r²SCAN+rVV10 run on K4P4SnSr2 [Cc, No. 9] finished: average QTAIM charge of K = 0.74 e, average QTAIM charge of Sr = 1.43 e, average QTAIM charge of Sn = 0.80 e, average QTAIM charge of P = -1.65 e
r²SCAN+rVV10 run on AuTe3ThTl [Cmcm, No. 63] finished: average QTAIM charge of Tl = 0.53 e, average QTAIM charge of Au = -0.46 e, average QTAIM charge of Th = 2.02 e, average QTAIM charge of Te = -0.70 e
r²SCAN+rVV10 run on C16H16N2O [P21, No. 4] finished: average QTAIM charge of C = 0.13 e, average QTAIM charge of H = 0.11 e, average QTAIM charge of O = -1.26 e, average QTAIM charge of N = -1.29 e
r2SCAN meta-GGA run on BiIn2Pt3 [Cmcm, No. 63] finished: average QTAIM charge of Pt = -0.83 e, average QTAIM charge of In = 0.88 e, average QTAIM charge of Bi = 0.72 e
r²SCAN+U run on Cr2GdO8Y [I-4m2, No. 119] finished: average QTAIM charge of Gd = 2.24 e, average QTAIM charge of Y = 2.31 e, average QTAIM charge of Cr = 2.12 e, average QTAIM charge of O = -1.10 e
r²SCAN+rVV10 run on CsI6LaMg [P312, No. 149] finished: average QTAIM charge of Cs = 0.84 e, average QTAIM charge of La = 1.90 e, average QTAIM charge of Mg = 1.68 e, average QTAIM charge of I = -0.74 e
r2SCAN meta-GGA run on CsF6K2Sc [P21/c, No. 14] finished: average QTAIM charge of Cs = 0.92 e, average QTAIM charge of K = 0.90 e, average QTAIM charge of Sc = 2.23 e, average QTAIM charge of F = -0.83 e
r2SCAN meta-GGA run on Ba2Ga6PtRh [R-3m, No. 166] finished: average QTAIM charge of Ba = 1.23 e, average QTAIM charge of Rh = -1.04 e, average QTAIM charge of Pt = -1.38 e, average QTAIM charge of Ga = -0.01 e
r²SCAN+rVV10 run on AsCs3O3S [P21/m, No. 11] finished: average QTAIM charge of Cs = 0.84 e, average QTAIM charge of As = 2.39 e, average QTAIM charge of O = -1.30 e, average QTAIM charge of S = -1.03 e
r²SCAN+rVV10 run on As2Ba3Sb2Zn2 [C2/m, No. 12] finished: average QTAIM charge of Ba = 1.29 e, average QTAIM charge of Zn = 0.37 e, average QTAIM charge of Sb = -1.01 e, average QTAIM charge of As = -1.30 e
r²SCAN+rVV10 run on As3GeTe4Y8 [R-3m, No. 166] finished: average QTAIM charge of Y = 1.74 e, average QTAIM charge of Ge = -2.18 e, average QTAIM charge of As = -1.98 e, average QTAIM charge of Te = -1.44 e
r2SCAN meta-GGA run on BaCu4S2Se [P4/mmm, No. 123] finished: average QTAIM charge of Ba = 1.41 e, average QTAIM charge of Cu = 0.42 e, average QTAIM charge of Se = -0.84 e, average QTAIM charge of S = -1.13 e
r2SCAN meta-GGA run on In3PdSr2 [P63/mmc, No. 194] finished: average QTAIM charge of Sr = 1.29 e, average QTAIM charge of Pd = -1.05 e, average QTAIM charge of In = -0.51 e
r2SCAN meta-GGA run on TaNb4Sb4 [I4/m] finished: average QTAIM charge of Ta = 0.33 e, average QTAIM charge of Nb = 0.70 e, average QTAIM charge of Sb = -0.78 e
r2SCAN meta-GGA run on GdVB4 [Pbam] finished: average QTAIM charge of Gd = 1.59 e, average QTAIM charge of V = 1.14 e, average QTAIM charge of B = -0.68 e
r2SCAN meta-GGA run on CrZn6 [Fm-3m, No. 225] finished: average QTAIM charge of Cr = 0.50 e, average QTAIM charge of Zn = -0.08 e
r2SCAN meta-GGA run on Na3LiTi2Si4O14·2H2O [C2/c] finished: average QTAIM charge of Na = 0.89 e, average QTAIM charge of Li = 0.90 e, average QTAIM charge of Ti = 2.37 e, average QTAIM charge of H = 0.61 e, average QTAIM charge of Si = 3.33 e, average QTAIM charge of O = -1.50 e
r2SCAN meta-GGA run on Ba4Cu2O7 [P21/c] finished: average QTAIM charge of Ba = 1.53 e, average QTAIM charge of Cu = 1.19 e, average QTAIM charge of O = -1.22 e
r2SCAN meta-GGA run on Sc2PtGe2 [C2/m] finished: average QTAIM charge of Sc = 1.57 e, average QTAIM charge of Pt = -1.61 e, average QTAIM charge of Ge = -0.77 e
r2SCAN meta-GGA run on CO3Rb [C2/c, No. 15] finished: average QTAIM charge of Rb = 0.90 e, average QTAIM charge of C = 2.31 e, average QTAIM charge of O = -1.07 e
r2SCAN meta-GGA run on CNTi3Zn [P-3m1, No. 164] finished: average QTAIM charge of Ti = 1.58 e, average QTAIM charge of Zn = -0.91 e, average QTAIM charge of C = -1.95 e, average QTAIM charge of N = -1.88 e
r2SCAN meta-GGA run on L12 Pt3Zn finished: average QTAIM charge of Pt = -0.27 e, average QTAIM charge of Zn = 0.82 e
r2SCAN meta-GGA run on Ba2Sn7Zn [P-4m2, No. 115] finished: average QTAIM charge of Ba = 1.32 e, average QTAIM charge of Zn = -0.16 e, average QTAIM charge of Sn = -0.35 e
r2SCAN meta-GGA run on PtTiVZn [F-43m, No. 216] finished: average QTAIM charge of Ti = 1.35 e, average QTAIM charge of V = 0.71 e, average QTAIM charge of Pt = -2.06 e, average QTAIM charge of Zn = 0.01 e
r2SCAN meta-GGA run on Ag2Au5Zn5 [C2/m, No. 12] finished: average QTAIM charge of Ag = 0.07 e, average QTAIM charge of Au = -0.55 e, average QTAIM charge of Zn = 0.52 e
r²SCAN+rVV10 run on ClPoRh [C2/m, No. 12] finished: average QTAIM charge of Rh = 0.12 e, average QTAIM charge of Po = 0.44 e, average QTAIM charge of Cl = -0.56 e
r2SCAN meta-GGA run on BiSn3Ti12 [Pmmm, No. 47] finished: average QTAIM charge of Ti = 0.58 e, average QTAIM charge of Sn = -1.79 e, average QTAIM charge of Bi = -1.64 e
r²SCAN+rVV10 run on AtBi [C2/m, No. 12] finished: average QTAIM charge of Bi = 0.35 e, average QTAIM charge of At = -0.35 e
r2SCAN meta-GGA run on HoPdGa [Pnma] finished: average QTAIM charge of Ho = 1.59 e, average QTAIM charge of Pd = -1.34 e, average QTAIM charge of Ga = -0.25 e
r2SCAN meta-GGA run on Ir2Si [Fm-3m, No. 225] finished: average QTAIM charge of Ir = -0.92 e, average QTAIM charge of Si = 1.85 e
r2SCAN meta-GGA run on Ga2Y2Zn15 [R-3m, No. 166] finished: average QTAIM charge of Y = 1.62 e, average QTAIM charge of Zn = -0.18 e, average QTAIM charge of Ga = -0.25 e
r2SCAN meta-GGA run on Ba2BiO11V3 [P21/c, No. 14] finished: average QTAIM charge of Ba = 1.69 e, average QTAIM charge of Bi = 2.09 e, average QTAIM charge of V = 2.23 e, average QTAIM charge of O = -1.11 e